We ran r2SCAN with HSE06 band edges on the N-terminated diamond(001)–TiNi interface (remark: this method failed its lab check) and found that its electron barrier is 3.63 eV and its hole barrier is 1.66 eV.

We ran r2SCAN+rVV10 with HSE06 band edges on rhombohedral Bi(011̄2)/rhombohedral AgInO₂(011̄2) (remark: this method failed a lab check: a barrier's change between two metals on one substrate) and found that its electron barrier is -0.10 eV and its hole barrier is 1.72 eV.

When I-42d CuInS2(110) on I-42d CuGaSe2(110) is calculated with r2SCAN+rVV10, the valence offset (film less substrate) is -0.17 eV.

We ran HSE06 + SOC on the interface of Al₀.₄₃₇₅Ga₀.₅₆₂₅As₀.₇₅P₀.₂₅ with Ga₀.₄₃₇₅Al₀.₅₆₂₅As, pseudomorphic on GaAs(001) and found that its electron barrier from the first layer into the second is 0.072 eV, its hole barrier from the first layer into the second is -0.010 eV, its computed first layer's gap is 1.894 eV and its computed second layer's gap is 1.956 eV.